Computed values

crystal  space group  system  method  remark  result  measured
MgCl2(10-14)  -  reaction MgI* + Cl* + HI(g) → MgI2* + HCl(g) at a top Mg atom (originally bonded to 5 Cl), 1.56 nm² surface cell  r2SCAN+rVV10  not checked against measurements  reaction energy for uptake of the ligand 0.17 eV  -
ruthenium  P63/mmc  atomic hydrogen adsorbed on the (0001) surface, stepped (01-19), unreconstructed, step type: A (close-packed, square microfacet), step sequence: alternating A/B, avg. terrace width: 10.5 Å, H line density: 1 per 8.1 Å of step, H site: fcc hollow at the step, bonded neighbors: 1 Ru (step edge) + 2 Ru (terrace)  PBEsol  not checked against measurements  E − E(most stable terrace site) 0.06 eV  -
V_O near the a-HfO2/a-In2O3 interface  -  0.5 Å into the amorphous In2O3 from interface 2, total charge +1, reaction: H in the O vacancy → the vacancy + H on a nearby anion  HSE06 + transition-state theory with a kT/h prefactor  one path at one site in one model; an end point may not be fully relaxed; may include a change elsewhere in the stack; the products have a lower arrangement; not checked against measurements  log10 of the ZPE-corrected reverse rate constant in s⁻¹ at 125 °C 6.0; log10 of the ZPE-corrected reverse rate constant in s⁻¹ at 400 °C 9.0  -
Cr adatom on Ir(111)  -  -  r2SCAN+rVV10  -  distance to the closest Ir atom at the energetically most favorable site 2.52 Å; adsorption height at the most stable site, measured from the clean surface's topmost atom 1.97 Å; atoms-in-molecules (AIM) charge at the lowest-energy site 0.85 e; adatom local spin magnetic moment, magnitude, by Hirshfeld analysis at the energetically most favorable site 3.86 μ_B; energy in the hcp hollow less that in the fcc hollow -0.069 eV  -
low-density a-InGaZnO4 (ρ = 4.75 g/cm³)  -  O vacancy holding one H (charge 0; as H on metal; the missing O was bonded to 2 In and 1 Zn; nearest metals Zn at 1.7 Å, In at 2.3 Å, In at 2.4 Å, Ga at 3.2 Å and Ga at 3.7 Å)  r2SCAN  not checked against measurements; a learned potential made the glass; this form is never the stable one in HSE06  standard deviation of the complete electron paramagnetic resonance line shape from hyperfine coupling to indium, gallium and hydrogen nuclei 493.1 mT; residual In, Ga and H hyperfine-induced ESR width without the dominant nucleus (SD of the full spectrum about its centre) 34.8 mT; fractional spin participation ratio in a supercell of approximately 170 atoms 0.034  -
SiH3I adsorbed on NiSi(111) exposing both Ni and Si atoms  -  -  rev-vdW-DF2  -  d(I_ads–Si_surf), shortest 3.01 Å; longest Si-H bond length in the adsorbate 1.49 Å; d_Si–I of the adsorbed species 2.50 Å  -
reaction Mo(N(CH3)2)4(g) + 2 SiH4(g) → MoSi2(s) + 4 CH3NCH2(g) + 6 H2(g)  -  -  RPBE//rev-vdW-DF2  this method missed its lab check, putting depositions too far uphill  reaction energy from total electronic energies 0.94 eV; ΔG_rxn (200 °C, each gas at 1 bar) -4.23 eV; ΔG_rxn (300 °C, each gas at 1 bar) -5.14 eV; ΔG_rxn (400 °C, each gas at 1 bar) -6.07 eV  -
180°-twisted (antiparallel) HfS2 bilayer whose stacking slides from AbC AcB to AbC BaC  -  anion sites in capitals, lowest plane first, at a biaxial strain of +2%  r2SCAN+rVV10  not checked against measurements  E_DW (shear wall, FK model) 0.677 eV/nm; tensile domain-wall energy per unit length in the FK model 1.033 eV/nm; width of a tensile domain wall in the Frenkel–Kontorova model 7.39 nm  -
CH2NH2(ads) → CH2NH(ads) + H(ads) on the W(110) surface  -  -  optB88-vdW//rev-vdW-DF2  not checked against measurements  surface reaction energy ΔE, each adsorbate in its own cell -0.85 eV  -
clean Mo(110) surface  -  Cl atom (bonded to 3 Mo of the surface; one of 3 alike) of the adsorbed product of the step TiCl2* → TiCl* + Cl* (earlier: TiCl4 dissociates at its bond to Cl, then the fragment gives Cl to the face), coverage 0.89 × 10¹⁴ cm⁻²  r2SCAN on r2SCAN+rVV10 geometries  the product may have lower forms  Cl Bader charge (ground state) -0.65 e; Q_Bader of Cl (final state, incl. core-hole charge) -0.12 e; Bader electron gain ΔN of the adsorbate in response to core ionization (overestimates the transferred charge) 0.52; range of initial-state Cl 2p3/2 core-level shifts among like atoms (max − min) 0.07 eV  -
near-interfacial V_O with a neighboring 2 O → 2 N substitution in the a-SiO2/a-InGaZnO4 stack (model 2)  -  z = 0.4 Å into amorphous SiO2, with z = 0 at interface 1  HISS  one site in one model; a metastable level in HSE06; the same calculation in HSE06 missed its lab check  defect level (-1/-2) above E_V of a-InGaZnO4 3.49 eV  -
bare Co(0001)  -  reaction Hf(NMe2)4 → Hf(NMe2)3* + NMe2* (Hf(NMe2)4 = tetrakis(dimethylamido)hafnium) at a full inhibitor layer of acetylacetone (enol) (bound by Hacac → C5H7O2* + ½ H2; 2.7 per nm²), 1.47 nm² cell, gas at 10 Pa  transition-state theory on optB88-vdW//r2SCAN+rVV10  not checked against measurements; a structure isn't fully relaxed; from a constrained structure, not a true saddle; the final products' energy is unknown; with estimated vibrations  log10 of the net rate per site in s⁻¹ at 150 °C, ignoring competing reactions -39.1; log10 of the net rate per site in s⁻¹ at 250 °C, ignoring competing reactions -32.6; log10 of the net rate per site in s⁻¹ at 350 °C, ignoring competing reactions -28.2  -
densified amorphous SiO2  -  one NH3 molecule, at one cell's lowest site, centred 1.84 Å from the nearest atom of the undisturbed glass, closest contact H to O 1.84 Å, at rest  r2SCAN+rVV10  the glass is a bond-switching model  net AIM charge on the molecule 0.03 e; maximum bond length in the molecule 1.030 Å; max. glass-atom displacement 0.68 Å; deformation energy of the glass 1.87 eV  -
titanium nitride  Fm-3m  (332) surface, miscut from nitrogen-terminated (111), not reconstructed, second most favorable edge in PBEsol at the middle of the chemical potential range, most undercoordinated atom N with 2 neighbors, 0.33 N atoms per period above the bulk-plus-terrace count  RPBE on rescaled PBEsol geometries  not checked against measurements  E_vac − E_F 7.0 eV  TiN (Fm-3m): work function 3.75 eV
amorphous In-Ga-Zn oxide (In:Ga:Zn = 5:1:6)  -  Zn atom (bonded to 4 O at 1.95 to 2.00 Å) (the lower in coupling of 2 such), defect-free, quenched sample 1  r2SCAN with semicore states  such values missed their lab check; a learned potential made the glass  nuclear quadrupole coupling constant C_Q of ⁶⁷Zn -8.4 MHz  -
bixbyite In2O3  Ia-3  interstitial F next to interstitial F, charge -1, spin 1/2, about C1 symmetry, nucleus: F with 2 In at 2.12 to 2.16 Å and 1 O at 2.31 Å, part of the defect, 2.31 Å from the atom with the most spin  PBEsol on HSE06 geometries  in a test radical the isotropic part was over 25% off the all-electron value  ¹⁹F isotropic hyperfine interaction A_iso 44.1 MHz; axial component b of the fluorine-19 hyperfine interaction (A∥ = a_iso + 2b) 156 MHz  -